Mg2Cd2ZnHgO6 (Cm) | GGA-PBEsol | energy of mixing from MgCdZnO3 and MgCdHgO3 in the Cm structure 4.850 meV/atom